{"formula": "cubic WV₃C₃", "sg": "I4̄3m, #217", "xc": "DFT-r2SCAN", "formation enthalpy [eV per atom]": -0.5}